DFT results

interstitial B at the metastable form of the coincidence interface of C54 TiSi2(001) with N-terminated TiN(111), one solute atom per 1.38 nm², matched at 7:19 surface cells, rotated by 4.2°, TiN strained by -3.1% and -3.6%, with a the shortest axis and c the longest / PBEsol (remark: not checked against measurements; an idealized interface, with no sites tried inside the TiN; the clean interface may be only metastable) / interstitial segregation energy from bulk TiSi₂ at the lowest-energy segregation site (negative if exothermic) -0.94 eV